DFT results

C14H12BrNO [P21] by HSE → calculated bandgap energy 3.77 eV
C20H13N3S [P-1] by r2SCAN+rVV10 → number of 2p electrons per carbon atom in filled states 2.7, occupied C 2p band center relative to the valence band maximum -5.18 eV, number of 1s electrons per hydrogen atom in filled states 0.7, occupied H 1s band center relative to the valence band maximum -6.27 eV, number of 2p electrons per nitrogen atom in filled states 3.2, occupied N 2p band center relative to the valence band maximum -4.59 eV